Calculated properties

We ran harmonic transition-state theory on RPBE//rev-vdW-DF2 on the decomposition of adsorbed SiHI3 to adsorbed SiHI2 and adsorbed I on silicon-terminated HfSi(210) (indexed with b < c < a) (remark: it probably has a faster way to split; further bonds break past the saddle) and found that its log10 of the fraction of gas-phase collisions with the surface that lead to reaction at 300 °C is 0.0.

When the twin boundary on (21-31) in hcp Zr is calculated with GGA-PBEsol (remark: not checked against measurements; may depend on the cell's size; the boundary is a wide layer), the work of separation into two free surfaces is 3.17 J/m².

We ran PBEsol (partly with r2SCAN force constants) + T-matrix and Boltzmann transport on a nickel interstitial defect (Ni_i) in alpha-Al2O3 (electrically neutral, 1x10^20 defects/cc) (remark: the same calculation in r2SCAN missed its lab check) and found that its mean phonon scattering rate at 2 THz due solely to defect-induced IFC changes is 4.1 ns⁻¹, its mean phonon scattering rate at 3 THz due solely to defect-induced IFC changes is 51 ns⁻¹, its mean phonon scattering rate at 4 THz due solely to defect-induced IFC changes is 190 ns⁻¹, its mean phonon scattering rate at 6 THz due solely to defect-induced IFC changes is 140 ns⁻¹, its mean phonon scattering rate at 8 THz due solely to defect-induced IFC changes is 150 ns⁻¹ and its mean phonon scattering rate at 12 THz due solely to defect-induced IFC changes is 170 ns⁻¹.

We ran LAK on r2SCAN geometries on an In atom (bonded to 6 O; 3.60 Å from the defect) at interstitial H (charge -1; as H on metal; nearest metals Zn at 1.6 Å, In at 2.0 Å, In at 2.7 Å, Ga at 3.1 Å and In at 3.4 Å) in a-In–Ga–Zn–O with cation ratio In:Ga:Zn = 3:1:1 (remark: such values missed their lab check, which had only other elements; a learned potential made the glass; usually not the lowest form at this charge) and found that its ¹¹⁵In C_Q is 128 MHz.

When an O atom (bonded to 2 In, 1 Ga and 1 Zn; to 2 In and 1 Ga without the defect; 2.52 Å from the defect) at an O vacancy with one H 2.1 Å away (charge -1; as H on metal; the missing O was bonded to 2 Ga and 1 Zn; the metals nearest to the vacant site are Ga at 1.6 Å, Zn at 1.9 Å, Ga at 1.9 Å, Ga at 2.7 Å and Zn at 3.4 Å) in a-In–Ga–Zn–O with cation ratio In:Ga:Zn = 2:1:1 is calculated with r2SCAN meta-GGA (remark: such values missed their lab check; a learned potential made the glass; it may ionize in a larger cell; metals trap two of the electrons, and in HSE06 such forms are almost never as stable as charge +1), the ¹⁷O quadrupole coupling constant (C_Q) is 2.76 MHz and the EFG tensor asymmetry is 0.88.

We ran HSE06 hybrid DFT on a hydrogen interstitial defect adjacent to a vanadium atom occupying a silicon lattice site in 4H-CSi (P63mc) (lowest-energy configuration for each charge state) (remark: not checked against measurements) and found that its (+/0) level relative to the valence band maximum is 1.26 eV, its rate of change with pressure of ET − EV for the (+1/0) level is 5 meV/GPa and its pressure coefficient of the energy separation from the (+1/0) level up to the CBM is -2 meV/GPa.

We ran r2SCAN meta-GGA on polar o-ZrO2 co-doped on the cation sublattice with Al (6.25%) and Ta (6.25%) (biaxially strained (-2%) (001) film, single Zr28Al2Ta2O64 SQS, coherent polarization reversal through the tetragonal structure) (remark: not checked against measurements) and found that its switching barrier Eb is 38.0 meV per formula unit, its total energy change on polarization reversal with the dopant configuration frozen is 2.4 meV per formula unit and its Ps along c (ΔP/2) is 54.3 μC/cm2.

When wurtzite GaN with Sr on 4.17% of the cation sites and Zr on 4.17% of the cation sites (stress-free, one quasi-random Ga44Sr2Zr2N48 cell, uniform polarization reversal through the layered hexagonal structure) is calculated with HSE06 on r2SCAN+rVV10 geometries (remark: not checked against measurements), the switching barrier Eb is 429.9 meV per formula unit.

We ran HSE06 hybrid DFT on the titanium-fluorine pair (Ti_Hf–F_O) in monoclinic HfO2 (charge -1, spin 1, on the O site with 3 Hf at a mean 2.08 Å, about C1 symmetry, nucleus: Ti with 6 O at 2.13 to 2.34 Å and 1 F at 2.22 Å, part of the defect and with the most spin) (remark: transition-metal guests' couplings missed their lab check; the orbital term is left out, and may be large) and found that its axial component of the ⁴⁷Ti hyperfine tensor, (A∥ − a_iso)/2 is -3.19 MHz.

When the gas-phase oxidative addition MoCl4 + GeH4 → MoH(GeH3)Cl4 is calculated with ωB97X-D3(BJ), the distance in the product between the formerly bonded Ge and H atoms is 2.25 Å, the Mayer's bond order for the ruptured germanium-hydrogen bond in the reaction product is 0.05, the newly formed Mo–Ge bond distance in the product is 2.60 Å, the MBO of the newly formed Mo–Ge bond in the product is 0.79, the newly formed Mo–H bond distance in the product is 1.62 Å and the MBO of the newly formed Mo–H bond in the product is 0.86.

When a shorted capacitor of tetragonal (P4mm) BaTiO3 (001) between Pt(001) electrodes (17 cation planes thick, ending in BaO, fcc Pt strained to fit the film, abrupt single-domain model, with La in place of all the outermost cations at its top interface, polarized away from the top interface, reached by spontaneous reversal from the opposite polarity) is calculated with r2SCAN+rVV10 (remark: not checked against measurements), the Ez in the film (+z along the out-of-plane polarization) is 0.5 MV/cm.

When Sc,H-codoped polar orthorhombic HfO2 (Pca2₁) with Sc on 6.25% of cation sites and H on 3.12% of anion sites (zero stress, single Hf30Sc2O62H2 SQS, homogeneous polarization switching via the tetragonal phase) is calculated with HSE06 on r2SCAN+rVV10 geometries, the theoretical electronic band gap (at the transition state) is 6.0 eV.

When one CO molecule in amorphous TiSi2O6 (at one cell's lowest site, centred 3.12 Å from the nearest atom of the undisturbed glass, closest contact C to Ti 2.44 Å) is calculated with PBE0-D3(BJ) on r2SCAN+rVV10 geometries (remark: not checked against measurements; a learned potential made the glass), the dissolution energy (referenced to the free gas, negative if favorable) is -0.50 eV.

When EtCp–SiI3 bond breaking, cyclo[C(CH2CH3)(SiI3)CHCHCHCH]* → (EtCp)* + SiI3*, on Ni/Si-terminated NiSi (010) (lattice parameters b < a < c) is calculated with harmonic transition-state theory on optB88-vdW//rev-vdW-DF2 (remark: the same calculation in rev-vdW-DF2 missed its lab check on barriers; an adsorbate has partly split; the surface itself rearranges), the lg(k_rev/s⁻¹) at 300 °C, site-normalised, unit coverages is -5.9.

When NbAl3 (I4/mmm) (D022 structure, in biaxial tension in (100), equal strains in the plane, free along its normal) is calculated with r2SCAN meta-GGA, the Nb-Al bond length (most elongated bond) under a biaxial strain of 0% is 2.875 Å, the Nb-Al bond length (most elongated bond) under a biaxial strain of 0.8% is 2.899 Å, the Nb-Al bond length (most elongated bond) under a biaxial strain of 2% is 2.935 Å, the Nb-Al bond length (most elongated bond) under a biaxial strain of 4% is 2.999 Å, the Nb-Al bond length (most elongated bond) under a biaxial strain of 6% is 3.065 Å and the Nb-Al bond length (most elongated bond) under a biaxial strain of 8% is 3.135 Å.

We ran ωB97M-V//ωB97X-D3(BJ) on the gas-phase oxidative addition Pt(acac)2 + CH4 → PtH(acac)2(CH3) (acac: acetylacetonate) (remark: this method missed its lab check on activation energies) and found that its TS enthalpy at 298 K relative to separated reactants (singlet pathway, step 2 of 2) is 156.8 kJ/mol.

When CaO (Fm-3m) (under uniaxial tension along [110], all other stress components relaxed) is calculated with r2SCAN meta-GGA, the true stress at 1% elongation is 1.93 GPa, the true stress at 2.5% elongation is 4.68 GPa, the true stress at 5% elongation is 8.83 GPa, the true stress at 7.5% elongation is 12.5 GPa, the true stress at 10% elongation is 15.6 GPa and the true stress at 12.5% elongation is 18.2 GPa.

When CN adlayer on the Rh(100) surface (simulation cell of 1.16 nm² in the surface plane) is calculated with rev-vdW-DF2, the φ (coverage 0.9 nm⁻²) is 5.54 eV, the average net Bader charge on each adsorbate at 0.9 nm^-2 is -0.66 e, the φ (coverage 3.4 nm⁻²) is 6.05 eV, the average net Bader charge on each adsorbate at 3.4 nm^-2 is -0.64 e, the φ (coverage 5.2 nm⁻²) is 6.27 eV and the average net Bader charge on each adsorbate at 5.2 nm^-2 is -0.60 e.

When an In atom (bonded to 6 O; 3.64 Å from the defect) at interstitial H (charge -1; as H on metal; nearest metals Zn at 1.7 Å, In at 2.0 Å, Zn at 2.5 Å, In at 3.1 Å and In at 3.3 Å) in non-crystalline In-Zn oxide of metal composition In:Zn = 2:1 is calculated with HSE06 on r2SCAN geometries (remark: such values missed their lab check, which had only other elements; a learned potential made the glass; usually not the lowest form at this charge; includes a lasting rearrangement of the glass), the ¹¹⁵In C_Q is -272 MHz.

We ran PBEsol ΔSCF on r2SCAN+rVV10 geometries on a surface Cl atom (bonded to Ge, and to Al of the adsorbate; 0.1 Å above the adsorbate-free surface's top heavy atom) beside reacted AlMe2Cl (split into CH3AlCl2 (with Cl from the slab, on Cl) and CH3 (on Si)) on Si0.5Ge0.5(100)-(2×1), with one Cl on each dimer atom (coverage 0.82 per nm²) (remark: its lab check passed, but had no case like this; one random arrangement of the alloy; other products may be lower) and found that its Cl 2p3/2 core ionization energy (relative to the vacuum level of the surface with no adsorbate, calibrated using one experimental peak) is 204.96 eV.

We ran binary-encounter-Bethe (BEB) theory on Hartree-Fock orbitals with an ωB97M-V threshold on gaseous MgCpPh (name: (cyclopentadienyl)(phenyl)magnesium) (remark: not checked against measurements) and found that its electron impact energy at maximum σ_ion is 70 eV.

We ran G0W0@ωB97X-D3(BJ)//ωB97X-D3(BJ) on gaseous AuCl(PH3) (name: chloro(phosphine)gold) (remark: not checked against measurements) and found that its BE of occupied level 7 (levels counted from the highest, degeneracies grouped) is 15.7 eV, its BE of occupied level 8 (levels counted from the highest, degeneracies grouped) is 22.9 eV and its BE of occupied level 9 (levels counted from the highest, degeneracies grouped) is 23.3 eV.

We ran HSE06 hybrid DFT on interstitial Mg in Zn4SeS3 (P-43m) (an ordered alloy) (remark: a lower state may be missing; the guest may have taken a host atom's site; a further charge may be stable; this method missed its lab check) and found that its lowest charge state that is stable is 0.00 e.

We ran RPBE on P diffusion along the (10-13)[1-210] symmetric tilt grain boundary in hcp Ru (remark: the same calculation in r2SCAN missed its lab check) and found that its activation enthalpy of diffusion in the [1-210] direction, including any defect formation enthalpy is 2.54 eV, its activation enthalpy of diffusion in the [30-3-2] direction, including any defect formation enthalpy is 3.69 eV, its minimum activation energy over directions, referenced to bulk diffusion is -0.81 eV and its lowest grain-boundary diffusion activation energy relative to bulk, including the segregation energy is -1.84 eV.